r2SCAN meta-GGA predicts that AlSb (F-43m) (temperature: 300) has a lattice contribution to the thermal conductivity at 300 K, maximized over direction (Boltzmann equation, r2SCAN functional) of 61.50 W m⁻¹ K⁻¹, a Tr(κL)/3 of the isotopically pure material at 300 K (BTE, r2SCAN functional) of 65.04 W m⁻¹ K⁻¹, a proportion of heat-carrying phonon scattering due to four-phonon interactions in an r2SCAN BTE calculation at 300 K of 23.7 %, a phonon mean-free-path at a normalised accumulated thermal conductivity of 0.5 at 300 K (Peierls–Boltzmann equation, r²SCAN) of 343.2 nm, a BTE-calculated LTC along the a axis at 300 K using r2SCAN of 61.50 W m⁻¹ K⁻¹ and a lattice thermal cond. κ_latt ∥ b (T = 300 K, r2SCAN, Boltzmann eq.) of 61.50 W m⁻¹ K⁻¹. Experiment gives it a thermal conductivity of 0.6 W/(cm K), or 60 W/(m K) (298 K, lattice part).
r2SCAN meta-GGA gives BaLa3LuSi3O13 (P63, no. 173) (temperature: 300) a lattice contribution to the thermal conductivity at 300 K, maximized over direction (Boltzmann equation, r2SCAN functional) of 2.45 W m⁻¹ K⁻¹, a Tr(κL)/3 of the isotopically pure material at 300 K (BTE, r2SCAN functional) of 2.29 W m⁻¹ K⁻¹, a proportion of heat-carrying phonon scattering due to four-phonon interactions in an r2SCAN BTE calculation at 300 K of 8.5 %, a phonon mean-free-path at a normalised accumulated thermal conductivity of 0.5 at 300 K (Peierls–Boltzmann equation, r²SCAN) of 42.5 nm, a BTE-calculated LTC along the a axis at 300 K using r2SCAN of 2.19 W m⁻¹ K⁻¹ and a lattice thermal cond. κ_latt ∥ b (T = 300 K, r2SCAN, Boltzmann eq.) of 2.19 W m⁻¹ K⁻¹.
r2SCAN meta-GGA predicts that ordered AgGa0.5Al0.5Te2 (I-4, no. 82) (temperature: 300) has a lattice contribution to the thermal conductivity at 300 K, maximized over direction (Boltzmann equation, r2SCAN functional) of 1.68 W m⁻¹ K⁻¹, a Tr(κL)/3 of the isotopically pure material at 300 K (BTE, r2SCAN functional) of 1.67 W m⁻¹ K⁻¹, a proportion of heat-carrying phonon scattering due to four-phonon interactions in an r2SCAN BTE calculation at 300 K of 23.0 %, a phonon mean-free-path at a normalised accumulated thermal conductivity of 0.5 at 300 K (Peierls–Boltzmann equation, r²SCAN) of 71.1 nm, a BTE-calculated LTC along the a axis at 300 K using r2SCAN of 1.68 W m⁻¹ K⁻¹ and a lattice thermal cond. κ_latt ∥ b (T = 300 K, r2SCAN, Boltzmann eq.) of 1.68 W m⁻¹ K⁻¹.
r2SCAN+rVV10 gives BiScS3 (P21/m, no. 11) (temperature: 300) a lattice contribution to the thermal conductivity at 300 K, maximized over direction (Boltzmann equation, r2SCAN functional) of 3.79 W m⁻¹ K⁻¹, a Tr(κL)/3 of the isotopically pure material at 300 K (BTE, r2SCAN functional) of 2.40 W m⁻¹ K⁻¹, a proportion of heat-carrying phonon scattering due to four-phonon interactions in an r2SCAN BTE calculation at 300 K of 10.9 %, a phonon mean-free-path at a normalised accumulated thermal conductivity of 0.5 at 300 K (Peierls–Boltzmann equation, r²SCAN) of 12.6 nm, a BTE-calculated LTC along the a axis at 300 K using r2SCAN of 1.75 W m⁻¹ K⁻¹ and a lattice thermal cond. κ_latt ∥ b (T = 300 K, r2SCAN, Boltzmann eq.) of 3.79 W m⁻¹ K⁻¹.
r2SCAN meta-GGA predicts that ScAlTeO6 (P312, no. 149) (temperature: 300) has a lattice contribution to the thermal conductivity at 300 K, maximized over direction (Boltzmann equation, r2SCAN functional) of 15.97 W m⁻¹ K⁻¹, a Tr(κL)/3 of the isotopically pure material at 300 K (BTE, r2SCAN functional) of 14.75 W m⁻¹ K⁻¹, a proportion of heat-carrying phonon scattering due to four-phonon interactions in an r2SCAN BTE calculation at 300 K of 2.3 %, a phonon mean-free-path at a normalised accumulated thermal conductivity of 0.5 at 300 K (Peierls–Boltzmann equation, r²SCAN) of 51.0 nm, a BTE-calculated LTC along the a axis at 300 K using r2SCAN of 15.97 W m⁻¹ K⁻¹ and a lattice thermal cond. κ_latt ∥ b (T = 300 K, r2SCAN, Boltzmann eq.) of 15.97 W m⁻¹ K⁻¹.
r2SCAN meta-GGA gives NaMg3NbAs4 (P-43m) (temperature: 300) a lattice contribution to the thermal conductivity at 300 K, maximized over direction (Boltzmann equation, r2SCAN functional) of 5.12 W m⁻¹ K⁻¹, a Tr(κL)/3 of the isotopically pure material at 300 K (BTE, r2SCAN functional) of 5.15 W m⁻¹ K⁻¹, a proportion of heat-carrying phonon scattering due to four-phonon interactions in an r2SCAN BTE calculation at 300 K of 16.2 %, a phonon mean-free-path at a normalised accumulated thermal conductivity of 0.5 at 300 K (Peierls–Boltzmann equation, r²SCAN) of 87.9 nm, a BTE-calculated LTC along the a axis at 300 K using r2SCAN of 5.12 W m⁻¹ K⁻¹ and a lattice thermal cond. κ_latt ∥ b (T = 300 K, r2SCAN, Boltzmann eq.) of 5.12 W m⁻¹ K⁻¹.
r2SCAN meta-GGA gives ZnAl2GeN4 (Pmn21) (temperature: 300) a lattice contribution to the thermal conductivity at 300 K, maximized over direction (Boltzmann equation, r2SCAN functional) of 77.54 W m⁻¹ K⁻¹, a Tr(κL)/3 of the isotopically pure material at 300 K (BTE, r2SCAN functional) of 77.87 W m⁻¹ K⁻¹, a proportion of heat-carrying phonon scattering due to four-phonon interactions in an r2SCAN BTE calculation at 300 K of 3.0 %, a phonon mean-free-path at a normalised accumulated thermal conductivity of 0.5 at 300 K (Peierls–Boltzmann equation, r²SCAN) of 618.5 nm, a BTE-calculated LTC along the a axis at 300 K using r2SCAN of 77.54 W m⁻¹ K⁻¹ and a lattice thermal cond. κ_latt ∥ b (T = 300 K, r2SCAN, Boltzmann eq.) of 63.62 W m⁻¹ K⁻¹.
r2SCAN+rVV10 gives GeSbSe (Pnna, no. 52) (temperature: 300) a lattice contribution to the thermal conductivity at 300 K, maximized over direction (Boltzmann equation, r2SCAN functional) of 2.68 W m⁻¹ K⁻¹, a Tr(κL)/3 of the isotopically pure material at 300 K (BTE, r2SCAN functional) of 1.96 W m⁻¹ K⁻¹, a proportion of heat-carrying phonon scattering due to four-phonon interactions in an r2SCAN BTE calculation at 300 K of 13.8 %, a phonon mean-free-path at a normalised accumulated thermal conductivity of 0.5 at 300 K (Peierls–Boltzmann equation, r²SCAN) of 59.3 nm, a BTE-calculated LTC along the a axis at 300 K using r2SCAN of 2.49 W m⁻¹ K⁻¹ and a lattice thermal cond. κ_latt ∥ b (T = 300 K, r2SCAN, Boltzmann eq.) of 2.68 W m⁻¹ K⁻¹.
r2SCAN meta-GGA predicts that MgMn(CN2)2 (R-3m, no. 166) (temperature: 300) (remark: without scattering by spins) has a lattice contribution to the thermal conductivity at 300 K, maximized over direction (Boltzmann equation, r2SCAN functional) of 11.49 W m⁻¹ K⁻¹, a Tr(κL)/3 of the isotopically pure material at 300 K (BTE, r2SCAN functional) of 10.97 W m⁻¹ K⁻¹, a BTE-calculated LTC along the a axis at 300 K using r2SCAN of 10.59 W m⁻¹ K⁻¹, a lattice thermal cond. κ_latt ∥ b (T = 300 K, r2SCAN, Boltzmann eq.) of 10.59 W m⁻¹ K⁻¹ and a κL along c at 300 K (r2SCAN-BTE) of 11.49 W m⁻¹ K⁻¹.
r2SCAN+rVV10 gives Ag2ZnGeTe4 (Pc) a lattice contribution to the thermal conductivity at 300 K, maximized over direction (Boltzmann equation, r2SCAN functional) of 1.05 W m⁻¹ K⁻¹.
r2SCAN+rVV10 gives InSnGeAs (R3m, no. 160) (temperature: 300) (remark: without scattering by electrons) a lattice contribution to the thermal conductivity at 300 K, maximized over direction (Boltzmann equation, r2SCAN functional) of 24.36 W m⁻¹ K⁻¹, a Tr(κL)/3 of the isotopically pure material at 300 K (BTE, r2SCAN functional) of 24.92 W m⁻¹ K⁻¹, a BTE-calculated LTC along the a axis at 300 K using r2SCAN of 23.98 W m⁻¹ K⁻¹, a lattice thermal cond. κ_latt ∥ b (T = 300 K, r2SCAN, Boltzmann eq.) of 23.98 W m⁻¹ K⁻¹ and a κL along c at 300 K (r2SCAN-BTE) of 24.36 W m⁻¹ K⁻¹.
r2SCAN+rVV10 predicts that InGa2P3 (Imm2, no. 44) (temperature: 300) has a lattice contribution to the thermal conductivity at 300 K, maximized over direction (Boltzmann equation, r2SCAN functional) of 55.17 W m⁻¹ K⁻¹, a Tr(κL)/3 of the isotopically pure material at 300 K (BTE, r2SCAN functional) of 51.32 W m⁻¹ K⁻¹, a proportion of heat-carrying phonon scattering due to four-phonon interactions in an r2SCAN BTE calculation at 300 K of 18.2 %, a phonon mean-free-path at a normalised accumulated thermal conductivity of 0.5 at 300 K (Peierls–Boltzmann equation, r²SCAN) of 487.3 nm, a BTE-calculated LTC along the a axis at 300 K using r2SCAN of 55.17 W m⁻¹ K⁻¹ and a lattice thermal cond. κ_latt ∥ b (T = 300 K, r2SCAN, Boltzmann eq.) of 45.75 W m⁻¹ K⁻¹.
r2SCAN meta-GGA gives K2TlGaSn4 (Cc, no. 9) (temperature: 300) a lattice contribution to the thermal conductivity at 300 K, maximized over direction (Boltzmann equation, r2SCAN functional) of 0.93 W m⁻¹ K⁻¹, a Tr(κL)/3 of the isotopically pure material at 300 K (BTE, r2SCAN functional) of 0.85 W m⁻¹ K⁻¹, a proportion of heat-carrying phonon scattering due to four-phonon interactions in an r2SCAN BTE calculation at 300 K of 8.9 %, a phonon mean-free-path at a normalised accumulated thermal conductivity of 0.5 at 300 K (Peierls–Boltzmann equation, r²SCAN) of 64.4 nm, a BTE-calculated LTC along the a axis at 300 K using r2SCAN of 0.93 W m⁻¹ K⁻¹ and a lattice thermal cond. κ_latt ∥ b (T = 300 K, r2SCAN, Boltzmann eq.) of 0.82 W m⁻¹ K⁻¹.
r2SCAN meta-GGA gives LiAlS2 (P-4m2, no. 115) (temperature: 300) a lattice contribution to the thermal conductivity at 300 K, maximized over direction (Boltzmann equation, r2SCAN functional) of 47.27 W m⁻¹ K⁻¹, a Tr(κL)/3 of the isotopically pure material at 300 K (BTE, r2SCAN functional) of 38.38 W m⁻¹ K⁻¹, a proportion of heat-carrying phonon scattering due to four-phonon interactions in an r2SCAN BTE calculation at 300 K of 11.0 %, a phonon mean-free-path at a normalised accumulated thermal conductivity of 0.5 at 300 K (Peierls–Boltzmann equation, r²SCAN) of 79.1 nm, a BTE-calculated LTC along the a axis at 300 K using r2SCAN of 47.27 W m⁻¹ K⁻¹ and a lattice thermal cond. κ_latt ∥ b (T = 300 K, r2SCAN, Boltzmann eq.) of 47.27 W m⁻¹ K⁻¹.
r2SCAN meta-GGA gives PtN2 (Pa-3, no. 205) a lattice contribution to the thermal conductivity at 300 K, maximized over direction (Boltzmann equation, r2SCAN functional) of 275.94 W m⁻¹ K⁻¹.
r2SCAN meta-GGA gives LaTaO4 (P21/c) (temperature: 300) a lattice contribution to the thermal conductivity at 300 K, maximized over direction (Boltzmann equation, r2SCAN functional) of 2.87 W m⁻¹ K⁻¹, a Tr(κL)/3 of the isotopically pure material at 300 K (BTE, r2SCAN functional) of 2.13 W m⁻¹ K⁻¹, a proportion of heat-carrying phonon scattering due to four-phonon interactions in an r2SCAN BTE calculation at 300 K of 10.1 %, a phonon mean-free-path at a normalised accumulated thermal conductivity of 0.5 at 300 K (Peierls–Boltzmann equation, r²SCAN) of 8.6 nm, a BTE-calculated LTC along the a axis at 300 K using r2SCAN of 1.67 W m⁻¹ K⁻¹ and a lattice thermal cond. κ_latt ∥ b (T = 300 K, r2SCAN, Boltzmann eq.) of 1.86 W m⁻¹ K⁻¹.
r2SCAN+rVV10 predicts that MgBe4Se5 (Cmc21) has a lattice contribution to the thermal conductivity at 300 K, maximized over direction (Boltzmann equation, r2SCAN functional) of 25.39 W m⁻¹ K⁻¹.
r2SCAN meta-GGA gives Pb3BiNiNb3O13 (Pc, no. 7) (temperature: 300) (remark: without scattering by spins) a lattice contribution to the thermal conductivity at 300 K, maximized over direction (Boltzmann equation, r2SCAN functional) of 1.07 W m⁻¹ K⁻¹, a Tr(κL)/3 of the isotopically pure material at 300 K (BTE, r2SCAN functional) of 0.98 W m⁻¹ K⁻¹, a BTE-calculated LTC along the a axis at 300 K using r2SCAN of 1.02 W m⁻¹ K⁻¹, a lattice thermal cond. κ_latt ∥ b (T = 300 K, r2SCAN, Boltzmann eq.) of 1.07 W m⁻¹ K⁻¹ and a κL along c at 300 K (r2SCAN-BTE) of 0.85 W m⁻¹ K⁻¹.
r2SCAN+rVV10 predicts that orthorhombic ZnSnN2 (Pna21, no. 33) (temperature: 300) has a lattice contribution to the thermal conductivity at 300 K, maximized over direction (Boltzmann equation, r2SCAN functional) of 49.43 W m⁻¹ K⁻¹, a Tr(κL)/3 of the isotopically pure material at 300 K (BTE, r2SCAN functional) of 56.81 W m⁻¹ K⁻¹, a proportion of heat-carrying phonon scattering due to four-phonon interactions in an r2SCAN BTE calculation at 300 K of 5.6 %, a phonon mean-free-path at a normalised accumulated thermal conductivity of 0.5 at 300 K (Peierls–Boltzmann equation, r²SCAN) of 273.4 nm, a BTE-calculated LTC along the a axis at 300 K using r2SCAN of 47.23 W m⁻¹ K⁻¹ and a lattice thermal cond. κ_latt ∥ b (T = 300 K, r2SCAN, Boltzmann eq.) of 47.70 W m⁻¹ K⁻¹.
r2SCAN+rVV10 gives ordered Cs2ZnSn0.5Ge0.5Te4 (P-1, no. 2) a lattice contribution to the thermal conductivity at 300 K, maximized over direction (Boltzmann equation, r2SCAN functional) of 0.32 W m⁻¹ K⁻¹.
r2SCAN+rVV10 gives CaNiCo2O6 (P-31m, no. 162) (temperature: 300) a lattice contribution to the thermal conductivity at 300 K, maximized over direction (Boltzmann equation, r2SCAN functional) of 47.76 W m⁻¹ K⁻¹, a Tr(κL)/3 of the isotopically pure material at 300 K (BTE, r2SCAN functional) of 35.75 W m⁻¹ K⁻¹, a proportion of heat-carrying phonon scattering due to four-phonon interactions in an r2SCAN BTE calculation at 300 K of 4.7 %, a phonon mean-free-path at a normalised accumulated thermal conductivity of 0.5 at 300 K (Peierls–Boltzmann equation, r²SCAN) of 50.0 nm, a BTE-calculated LTC along the a axis at 300 K using r2SCAN of 47.76 W m⁻¹ K⁻¹ and a lattice thermal cond. κ_latt ∥ b (T = 300 K, r2SCAN, Boltzmann eq.) of 47.76 W m⁻¹ K⁻¹.
r2SCAN+rVV10 gives LiGaGe2P4 (I-42m, no. 121) (temperature: 300) a lattice contribution to the thermal conductivity at 300 K, maximized over direction (Boltzmann equation, r2SCAN functional) of 32.34 W m⁻¹ K⁻¹, a Tr(κL)/3 of the isotopically pure material at 300 K (BTE, r2SCAN functional) of 32.98 W m⁻¹ K⁻¹, a proportion of heat-carrying phonon scattering due to four-phonon interactions in an r2SCAN BTE calculation at 300 K of 7.1 %, a phonon mean-free-path at a normalised accumulated thermal conductivity of 0.5 at 300 K (Peierls–Boltzmann equation, r²SCAN) of 292.7 nm, a BTE-calculated LTC along the a axis at 300 K using r2SCAN of 32.34 W m⁻¹ K⁻¹ and a lattice thermal cond. κ_latt ∥ b (T = 300 K, r2SCAN, Boltzmann eq.) of 32.34 W m⁻¹ K⁻¹.
r2SCAN meta-GGA gives ScTi4Ni4CuGe5 (I-4) (temperature: 300) a lattice contribution to the thermal conductivity at 300 K, maximized over direction (Boltzmann equation, r2SCAN functional) of 16.44 W m⁻¹ K⁻¹, a Tr(κL)/3 of the isotopically pure material at 300 K (BTE, r2SCAN functional) of 16.63 W m⁻¹ K⁻¹, a proportion of heat-carrying phonon scattering due to four-phonon interactions in an r2SCAN BTE calculation at 300 K of 3.0 %, a phonon mean-free-path at a normalised accumulated thermal conductivity of 0.5 at 300 K (Peierls–Boltzmann equation, r²SCAN) of 63.5 nm, a BTE-calculated LTC along the a axis at 300 K using r2SCAN of 15.20 W m⁻¹ K⁻¹ and a lattice thermal cond. κ_latt ∥ b (T = 300 K, r2SCAN, Boltzmann eq.) of 15.20 W m⁻¹ K⁻¹.
r2SCAN meta-GGA gives AlN (Fm-3m, no. 225) (temperature: 300, grain: 2) a lattice contribution to the thermal conductivity at 300 K, maximized over direction (Boltzmann equation, r2SCAN functional) of 75.31 W m⁻¹ K⁻¹, a Tr(κL)/3 of the isotopically pure material at 300 K (BTE, r2SCAN functional) of 75.35 W m⁻¹ K⁻¹, a proportion of heat-carrying phonon scattering due to four-phonon interactions in an r2SCAN BTE calculation at 300 K of 5.6 %, a phonon mean-free-path at a normalised accumulated thermal conductivity of 0.5 at 300 K (Peierls–Boltzmann equation, r²SCAN) of 66.7 nm, a BTE-calculated LTC along the a axis at 300 K using r2SCAN of 75.31 W m⁻¹ K⁻¹ and a lattice thermal cond. κ_latt ∥ b (T = 300 K, r2SCAN, Boltzmann eq.) of 75.31 W m⁻¹ K⁻¹. As measured, AlN (wurtzite, P63mc) has a thermal conductivity of 2.85 W/(cm K) (300 K, highest measured value).